DFT results

- SrYSe2F (space group P4/nmm), (100) surface, 8.1 Å film: optB88-vdW VBM depth below vacuum 4.82 eV
- Ca3Al2P4 (space group C2/c), Zn substituting for Al, 1 in 8: r2SCAN+rVV10 (remark: doubtful: it includes the strain energy of another functional's geometry) substitution energy E_sub 1.55 eV
- Ca₂MoO₅ (space group No. 5), Sr incorporated on the Ca sublattice, 1/8 substitution: HSE06 lattice parameter along the a axis 10.50 Å, cell parameter along the b axis 4.403 Å, unit cell dimension c 6.441 Å, mean dopant-site bond length (CN = 6) 2.487 Å, relative variation of the volume per atom 1.801 %
- Co3Sn4 (space group R-3m): LDA average DOS within approximately ±0.2 eV of the Fermi level 0.850 states/eV per atom